TaNb₃Se₈ (R3m, rhombohedral)
functional: HSE06+D3(BJ)
theoretical band gap: 0.0 eV